Simulation summary

With rev-vdW-DF2, we obtain for Ta4Rh3Au (space group I4/mmm) (remark: doubtful: it includes the strain energy of another functional's geometry) a mixing enthalpy with respect to P4/mmm TaRh and P4/mmm TaAu of 3.820 meV per atom.